Within AM05, LiTaS₃ [Pnma, No. 62] (remark: doubtful) is found to have an orientationally averaged effective hole mass (harmonic average) of 0.608 m_e. Mg2Hg3ZnS6 [P3m1] was studied in B1WC, where its volume per atom equals 23 Å³ per atom.